First-principles data

Calculations on the etch step (*Si)2SiF2 + HF(g) → (*Si)SiF3 + *SiH (HF breaking the Si-Si back bond; once the site has reacted with 1 HF) on H-terminated Si(111) with one H per top-layer Si atom (cell area 1.15 nm²) with transition-state theory on r²SCAN+rVV10 (remark: this method missed its lab check on barriers) yield a log10(rate/s⁻¹) per free site, from the gas at 1 Torr and 25 °C of -11.4, a log10(rate/s⁻¹) per free site, from the gas at 1 Torr and 250 °C of -5.5, a log10(rate/s⁻¹) per free site, from the gas at 1 Torr and 600 °C of -2.2, a log10 k (k in s⁻¹) at 25 °C, starting from the adsorbed state of -6.4 and a log10 k (k in s⁻¹) at 250 °C, starting from the adsorbed state of 1.2.
With transition-state theory on HSE06-D3(BJ)//r²SCAN+rVV10, we obtain for the reaction PH3(g) → PH2* + H* (dissociative adsorption) at the two atoms of one dimer (bare Si and bare Si) on clean Si0.5Ge0.5(001) 2x1 (surface supercell of 2.46 nm²) (remark: r2SCAN+rVV10 missed its lab check on barriers; one random arrangement of the alloy) a log10(rate/s⁻¹) per free site from the gas at 1 Torr, 800 °C of 4.7, a log10(rate/s⁻¹) per free site from the gas at 1 Torr, 1000 °C of 4.5, a log10 k (s⁻¹) for barrier crossing from the adsorbed state, 400 °C of 6.1, a log10 k (s⁻¹) for barrier crossing from the adsorbed state, 600 °C of 7.6, a log10 k (s⁻¹) for barrier crossing from the adsorbed state, 800 °C of 8.5 and a log10 k (s⁻¹) for barrier crossing from the adsorbed state, 1000 °C of 9.1.
With transition-state theory on RPBE//r²SCAN+rVV10, we obtain for the reaction O-SiMe3* + H2O → O-H* + SiMe3(OH) (inhibitor's displacement; following O-H* + SiMe3(NMe2) → O-SiMe3* + HNMe2; the grafted Si is bonded to one O of the surface) on α-cristobalite SiO2(101) with 4.9 single silanols per nm² (1.63 nm² cell) (remark: not checked against measurements) a log10(rate/s⁻¹) per free site from the gas at 1 Torr, 100 °C of -19.5, a log10(rate/s⁻¹) per free site from the gas at 1 Torr, 200 °C of -15.2, a log10(rate/s⁻¹) per free site from the gas at 1 Torr, 300 °C of -12.3, a log10(rate/s⁻¹) per free site from the gas at 1 Torr, 400 °C of -10.3, a log10 k (s⁻¹) for barrier crossing from the adsorbed state, 100 °C of -12.4 and a log10 k (s⁻¹) for barrier crossing from the adsorbed state, 200 °C of -7.3.